At the r²SCAN+U level, EuMg3Ge3 (Cmcm, orthorhombic) shows a Curie Weiss temperature of -34 K. According to DFT (r2SCAN), NiV2Se5 (Cmcm) has a Curie Weiss temperature of 49 K. At the DFT (r2SCAN) level, Cr2N (I41/amd) shows a Curie Weiss temperature of -1190 K. At the r²SCAN+U level, EuZn (Pm-3m) shows a Curie Weiss temperature of -64 K. As measured, EuZn (Pm-3m) has a Curie-Weiss temperature of 14 K (CsCl type). According to DFT (r2SCAN), manganese (Im-3m, cubic) has a Curie Weiss temperature of -690 K. According to DFT (r2SCAN), MgMn2O4 (I41/amd) has a Curie Weiss temperature of -268 K. As measured, MgMn2O4 (spinel) has a Curie-Weiss temperature of -500 K. According to DFT (r2SCAN), NaCr3S5 (C2/m) has a Curie Weiss temperature of -13 K. According to DFT (r2SCAN), Ca4Ni2RuC5 (C2/m, monoclinic) has a Curie Weiss temperature of 17 K. At the DFT (r2SCAN) level, NbMn4Al (F-43m, cubic) shows a Curie Weiss temperature of -901 K.